oxygen vacancy near the a-Al₂O₃/a-SiO₂ interface, 0.5 Å into the a-Al₂O₃ layer from interface 2, bonded to 3 Al, E_F at E_V(a-Al₂O₃), reference: O₂ molecules by hybrid DFT (HSE06) (remark: one site in one model; includes a wider rearrangement of the stack; not converged with the cell's size; a lower structure may be missing; not checked against measurements) → formation energy (q = +2) -1.06 eV
O at an interstitial site in amorphous In-Zn oxide (In:Zn = 1:2 at. ratio), at a site where it rests at charge 0 as a peroxide ion, with O bonded to Zn at 1.95 Å, Zn at 2.30 Å, In at 2.31 Å, and O bonded to Zn at 1.93 Å, Zn at 2.11 Å, Zn at 2.41 Å, Fermi level at the conduction band minimum, against ½O2 by HISS (remark: a learned potential made the glass; not checked against measurements, and a related check on crystals missed; a single hole may be bound too weakly; one site in one model) → defect formation energy, q = -1 -0.30 eV
MoCp2 adsorbed on Mo/Si-terminated tetragonal MoSi2(110) by optB88-vdW//rev-vdW-DF2 (remark: the same calculation in rev-vdW-DF2 missed its lab check) → formation energy (reference species: Mo(s), CH₄(g), H₂(g)) 9.79 eV
N_O defect in a-Ga-Zn-O (Ga/Zn = 5/1), in place of an O atom that had three Ga neighbors at 1.86, 1.89 and 1.98 Å, Fermi level at the bottom of the conduction band, with 1/2 N₂ and 1/2 O₂ as references by DFT (r2SCAN) (remark: a learned potential made the glass; not checked against measurements, and a related check on crystals missed; a single hole may be bound too weakly; one site in one model; may include the glass's own relaxation) → defect formation energy, q = 0 4.37 eV
CoCl adsorbed on Si-terminated CoSi2(111) precovered with 2.7 Co per nm², 1.12 nm² cell by RPBE//rev-vdW-DF2 (remark: the same calculation in rev-vdW-DF2 missed its lab check on clean surfaces; the program warned about an electronic state) → formation energy (reference species: Co(s), HCl(g), H₂(g)) -0.73 eV, adsorption energy difference from the bare surface (positive if weaker) 0.22 eV
a-In-Ga-Zn-O (In:Ga:Zn = 1:1:2) containing an Cl_i defect, mean over sites, Fermi level at the conduction band minimum, against ½Cl₂ by hybrid DFT (HSE06) (remark: a learned potential made the glass; not checked against measurements) → defect formation energy, q = -1 -0.98 eV
Mo/N-terminated β-Mo₂N(001) with adsorbed MoH by r2SCAN+rVV10//rev-vdW-DF2 (remark: the same calculation in rev-vdW-DF2 missed its lab check) → ΔE_f vs. Mo(s) and H₂(g) 1.46 eV
Mo(C2H5) adsorbed on Mo(110) by RPBE//rev-vdW-DF2 (remark: the same calculation in rev-vdW-DF2 missed its lab check) → formation energy (reference species: Mo(s), CH₄(g), H₂(g)) 2.52 eV
Cp adsorbed on Sc/Si-terminated ScSi(010) (axes c < a < b) by optB88-vdW//rev-vdW-DF2 (remark: the same calculation in rev-vdW-DF2 missed its lab check) → ΔE_f [CH₄(g)/H₂(g) reference] 3.87 eV
N on O's site in amorphous In2O3, at an O site originally bonded to In at 2.02 Å, In at 2.10 Å, In at 2.16 Å, Fermi level at the conduction band minimum, against ½N2 and ½O2 by HISS (remark: a learned potential made the glass; not checked against measurements, and a related check on crystals missed; one site in one model) → defect formation energy, q = +1 5.78 eV, defect formation energy, q = -1 4.58 eV
one added water molecule (whole or as two hydroxyls) in amorphous In-Ga oxide (In:Ga = 1:1), at a site beside a void where it rests at charge 0 as two hydroxyls, with O bonded to Ga at 1.86 Å, In at 2.14 Å, and O bonded to Ga at 2.01 Å, In at 2.41 Å, In at 2.60 Å, Fermi level at the conduction band minimum, against water vapour by HISS (remark: a learned potential made the glass; not checked against measurements, and a related check on crystals missed; without dispersion; one site in one model) → defect formation energy, q = 0 -0.61 eV
near-interface V_N, Si₃N₄ on the polar faces of Al₀.₂₅Ga₀.₇₅N, a-Si₃N₄/Al₀.₂₅Ga₀.₇₅N(000-1) N-face, interface 2, 3.7 Å into the a-Si₃N₄, site bonded to 3 Si, E_F = E_VBM(Al₀.₂₅Ga₀.₇₅N), N₂ molecule reference by DFT (r2SCAN) (remark: one site in one model; includes a wider rearrangement of the stack; not converged with the cell's size; not checked against measurements) → formation energy (q = -1) 3.27 eV
Co(cyclo[CCHCHCHCH])(CO)2 adsorbed on Al/Co-terminated CoAl(110) by rev-vdW-DF2 (remark: this method missed its lab check) → formation energy (reference phases: Co(s), CH₄(g), H₂O(g), H₂(g)) 7.17 eV
nickel vacancy in amorphous Ni₅₀Ta₅₀, averaged over the different sites by PBEsol on r2SCAN geometries (remark: not checked against measurements; a learned potential made the glass; only 2 sites gave a value; sites were chosen for an easy hop of the host's atom) → vacancy formation energy relative to bulk Ni 1.25 eV
interstitial H near the interface of Si3N4 on the polar faces of GaN, 1.8 Å into the amorphous Si3N4 from interface 2, the N face, (000-1), of GaN against Si3N4, bonded to 1 N at charge +1, bonded to 1 Si at charge -1, Fermi level at the VBM of GaN, against H2 molecules by DFT (r2SCAN) (remark: one site in one model; its depth differs with its charge; not checked against measurements) → formation energy (q = -1) 2.60 eV
Cl_O in amorphous In-Ga-Zn-O (In:Ga:Zn = 2:2:1), O site originally coordinated by Zn (1.91 Å) and three In (2.14, 2.18, 2.25 Å), E_F at the CBM, referenced to ½Cl₂ and ½O₂ by DD-PBE0 (remark: a learned potential made the glass; not checked against measurements; one site in one model) → defect formation energy, q = +1 2.47 eV, defect formation energy, q = -1 3.17 eV